Computed values

crystal, theory, activation energy relative to the separately adsorbed reactants [eV]
elementary step CCCCHO* + O* → CCCCO* + OH* on Mo(110), RPBE//rev-vdW-DF2, 2.12